{"formula": "inward diffusion of N at the Si-terminated (021) facet of C49-TiSi₂", "case": "axes a < c < b, 1.2 N atoms/nm², from its most stable site on the surface to that up to 2.37 Å deep", "xc": "RPBE + harmonic transition-state theory on rescaled rev-vdW-DF2 geometries and vibrations", "remark": "not checked against measurements; the real surface would probably be partly covered by its own adatoms", "rate constant at 200 °C expressed as log₁₀(k/s⁻¹)": -13.9, "rate constant at 300 °C expressed as log₁₀(k/s⁻¹)": -9.2, "rate constant at 400 °C expressed as log₁₀(k/s⁻¹)": -5.9}
{"formula": "outward H diffusion at Mo(100)", "case": "areal density 1.3 H atoms/nm², from the strongest binding site no more than 2.15 Å below the surface to the strongest one on it, ignoring tunnelling", "xc": "RPBE + harmonic transition-state theory on rescaled rev-vdW-DF2 geometries and vibrations", "remark": "the same calculation in rev-vdW-DF2 missed its lab check; rough, as the saddle is mainly a motion of other atoms", "rate constant at 200 °C expressed as log₁₀(k/s⁻¹)": 12.6, "rate constant at 300 °C expressed as log₁₀(k/s⁻¹)": 12.7, "rate constant at 400 °C expressed as log₁₀(k/s⁻¹)": 12.8}
{"formula": "inward migration of oxygen at the Si/Ti-terminated (0001) surface of Ti₅Si₃", "case": "10.4 O/nm² adlayer (5/cell), weakest-bound atom, subsurface ≤ 2.15 Å deep → 2.15–4.3 Å deep, most stable site of each range, rest on the surface", "xc": "BEEF-vdW + harmonic transition-state theory on rescaled rev-vdW-DF2 geometries and vibrations", "remark": "not checked against measurements", "rate constant at 200 °C expressed as log₁₀(k/s⁻¹)": -11.0, "rate constant at 300 °C expressed as log₁₀(k/s⁻¹)": -6.9, "rate constant at 400 °C expressed as log₁₀(k/s⁻¹)": -3.9}
{"formula": "F migration (outward) at IrSi(011) (Si termination)", "case": "b < a < c, 1.3 F/nm², deeper (2.15–4.3 Å) to shallower (≤ 2.15 Å) most stable site", "xc": "RPBE + harmonic transition-state theory on rescaled rev-vdW-DF2 geometries and vibrations", "remark": "not checked against measurements; a whole plane shifted sideways, so it may depend on the slab's size", "rate constant at 200 °C expressed as log₁₀(k/s⁻¹)": 8.4, "rate constant at 300 °C expressed as log₁₀(k/s⁻¹)": 9.2, "rate constant at 400 °C expressed as log₁₀(k/s⁻¹)": 9.8}
{"formula": "N diffusion into the Ru(10-10) surface", "case": "adsorbed nitrogen at 10.1 atoms per nm² (7 per cell), only the most loosely bound atom leaving the adlayer, from its most favorable surface site to its most favorable site at most 2.15 Å below the surface", "xc": "r2SCAN+rVV10 + harmonic transition-state theory on rescaled rev-vdW-DF2 geometries and vibrations", "remark": "not checked against measurements; metastable, as a structure with two adatoms bonded lies lower; the saddle leads to a state with another adatom moved", "rate constant at 200 °C expressed as log₁₀(k/s⁻¹)": 3.0, "rate constant at 300 °C expressed as log₁₀(k/s⁻¹)": 4.7, "rate constant at 400 °C expressed as log₁₀(k/s⁻¹)": 6.0}
{"formula": "inward diffusion of H at the ferromagnetic Ni(111) surface", "case": "the most weakly bound atom of an adsorbed layer of 14.7 H atoms/nm² (7 per cell), with the others left on the surface, from its most stable site on the surface to that up to 2.15 Å deep, no tunneling", "xc": "rev-vdW-DF2 + harmonic transition-state theory", "remark": "not checked against measurements; the saddle leads to a state with another adatom moved", "rate constant at 200 °C expressed as log₁₀(k/s⁻¹)": 5.2, "rate constant at 300 °C expressed as log₁₀(k/s⁻¹)": 6.6, "rate constant at 400 °C expressed as log₁₀(k/s⁻¹)": 7.6}
{"formula": "F migration (outward) at Mo₃Si(110) (Si termination)", "case": "θ_F = 10.3 nm⁻² (7 atoms/cell), least-bound atom, IS: lowest minimum at depth 2.15–4.3 Å, FS: lowest subsurface minimum at depth ≤ 2.15 Å, rest of the adlayer still adsorbed", "xc": "rev-vdW-DF2 + harmonic transition-state theory", "remark": "not checked against measurements", "rate constant at 200 °C expressed as log₁₀(k/s⁻¹)": 9.9, "rate constant at 300 °C expressed as log₁₀(k/s⁻¹)": 10.4, "rate constant at 400 °C expressed as log₁₀(k/s⁻¹)": 10.8}
{"formula": "a-SiO₂ with OH:Si = 1:6 (Si₃₆O₇₅H₆ cell)", "case": "reaction Si-OH + HBr → Si-Br + H2O of one molecule with one Si-OH bond, cleavage of one 1.62 Å bond chosen for a low-lying transition state, between an attacked Si bonded to 4 O and a leaving O bonded to 1 H and 1 Si with a bond angle of 124°", "xc": "transition-state theory on r2SCAN+rVV10", "remark": "not checked against measurements; the glass is a bond-switching model; may be several orders of magnitude too high; no tunnelling or back reaction", "log10 of the rate constant in s⁻¹ from the pre-reaction complex at 25 °C": -2.2, "log10 per-bond rate (s⁻¹, equilibrated with 1 bar of gas, 25 °C)": -8.6}
{"formula": "non-crystalline As₂Se₃", "case": "reaction Se-Se + H2O → Se-OH + H-Se of one molecule with one Se-Se bond, scissile homonuclear Se–Se bond of 2.36 Å, picked for low TS energy, attacked Se bound to 1 Se and 1 As, leaving Se bound to 1 Se and 1 As at an angle of 99° to the bond", "xc": "transition-state theory on r2SCAN+rVV10", "remark": "not checked against measurements; a learned potential made the glass; may be several orders of magnitude too high; a higher saddle may lie on the way; no tunnelling or back reaction", "log10 of the rate constant in s⁻¹ from the pre-reaction complex at 25 °C": -10.3, "log10 per-bond rate (s⁻¹, equilibrated with 1 bar of gas, 25 °C)": -14.0}